First-principles data

At the r2SCAN+D3(BJ) level, Ge2SnN4 (space group R3m) (remark: doubtful: it includes the strain energy of another functional's geometry) shows a formation energy of -0.03 eV per atom.